Simulation summary

- orthorhombic HfCrSi (Pnma), (100) slab, 13.3 Å slab: vdW-DF2 (remark: doubtful: it includes the strain energy of another functional's geometry) surface energy per unit area 2.44 J/m²
- SrZnSn2 (P21/m), (010) surface, 9.0 Å film: BEEF-vdW (remark: doubtful: it includes the strain energy of another functional's geometry) surface energy per unit area 0.48 J/m²
- tetragonal YPt2Cu2 (I4/mmm), (100) slab, 3.7 Å slab: HSE12s (remark: doubtful: it includes the strain energy of another functional's geometry) surface energy per unit area 1.39 J/m²
- orthorhombic Au8Ag3Al2 (Cmmm), (010) slab, 22.4 Å slab: MACE-MPA-0 (machine-learned potential) surface energy per unit area 0.94 J/m²
- orthorhombic Sc2Zn (Pnma), (100) slab, 12.3 Å slab: hybrid DFT (HSE06) (remark: doubtful: it includes the strain energy of another functional's geometry) surface energy per unit area 1.60 J/m²
- tetragonal HfPd5In4 (P4/mmm), (110) slab, 9.4 Å slab: BEEF-vdW (remark: doubtful: it includes the strain energy of another functional's geometry) surface energy per unit area 0.85 J/m²
- Sc2RuNi (P4/mmm), (110) surface, 13.5 Å film: DFT (LDA) (remark: doubtful: it includes the strain energy of another functional's geometry) surface energy per unit area 2.02 J/m²
- rhombohedral Pt3Zn2 (R-3m), (10-11) slab, 4.8 Å slab: BEEF-vdW (remark: doubtful: it includes the strain energy of another functional's geometry) surface energy per unit area 1.51 J/m²
- tetragonal TiCo2Al2 (I4mm), (100) slab, 11.2 Å slab: DFT (PBEsol) surface energy per unit area 2.79 J/m²
- monoclinic NiAl2 (C2/m), (100) slab, 12.8 Å slab: DFT (LDA) surface energy per unit area 1.34 J/m²
- cubic NbIrCuAl (F-43m), (110) slab, 8.7 Å slab: WC (remark: doubtful: it includes the strain energy of another functional's geometry) surface energy per unit area 2.13 J/m²
- orthorhombic MnCoGe (Pnma), (010) slab, 3.7 Å slab: DFT (PBEsol) surface energy per unit area 2.01 J/m²